Computed values

r²SCAN predicts that boundary diffusion of Si along the Σ5 (001) TGB in face-centered cubic Ir (remark: this method missed its lab check) has a segregation energy from its most stable site in bulk Ir (negative if bound) of -0.76 eV.